Calculated properties

| formula | symmetry | method | result |
|---|---|---|---|
| barium ferroniobate | P-3m1, no. 164 | r²SCAN+U | valence-band hole effective mass within the ab plane 4.3 m_0; c-axis hole effective mass 3.4 m_0 |
| Hf<sub>4</sub>CAs<sub>2</sub>N | P-3m1, no. 164 | r2SCAN | DOS(E<sub>F</sub>) 0.32 per eV per atom |
| K<sub>4</sub>BaV<sub>6</sub>O<sub>18</sub> | R3c, no. 161 | r2SCAN | effective mass of electrons in the (001) plane 19 m_0; effective mass of electrons along the crystallographic c axis 18 m_0 |
| SrY<sub>2</sub>S<sub>4</sub> | Cmcm, no. 63 | r²SCAN+rVV10 | c-axis hole effective mass 0.52 m_0; m<sub>h</sub>* (∥ b) 2.1 m_0; m<sub>h</sub>* (∥ a) 3.1 m_0 |